First-principles data

Within DFT (r2SCAN), F in an interstitial position in zircon-type ZrSiO4 is found to have a Bader charge on F for defect charge state q = -1 of -0.77 e.